Simulation summary

HSE06 gives an Y–F defect pair (Y_Hf–F_O) in ferroelectric orthorhombic hafnium dioxide (charge -1, spin 1/2, on the O site with 3 Hf at a mean 2.10 Å, about C1 symmetry, nucleus: F with 2 Hf at 2.16 to 2.20 Å and 1 Y at 2.36 Å, part of the defect, 2.16 Å from the atom with the most spin) (remark: this charge is never the stable one; the electron may be partly the host's own; in a test radical the isotropic part was over 25% off the all-electron value) a ¹⁹F isotropic hfc constant of -3.98 MHz and a ¹⁹F axial hyperfine parameter (A∥ − a_iso)/2 of 3.73 MHz.